First-principles data

A substitutional Pb impurity at the Sn site (PbSn) in CdGa₂SnAs₄ (I-42m) (1 out of 5) was studied in r2SCANh, where its calculated widest DOS gap near the Fermi level E_F equals 0.623 eV and its calculated energy of the lowest unoccupied state relative to the highest occupied state equals 0.623 eV.
A substitutional Ca impurity at the Ba site (CaBa) in scheelite-type BaWO₄ (1 out of 8) was studied in optB88-vdW, where its calculated widest DOS gap near the Fermi level E_F equals 4.604 eV and its calculated energy of the lowest unoccupied state relative to the highest occupied state equals 4.604 eV.